Simulation summary

## H5PCl2 (Imm2)
rev-vdW-DF2 results
remark: without LO-TO splitting
highest zone-center phonon: 2304 cm-1